Simulation summary

formula	symmetry	theory	average high-frequency dielectric constant	n_∞ (orientational average)	n_e − n_o
RaSrSeTe	R3m	PBEsol	5.863	2.421	0.013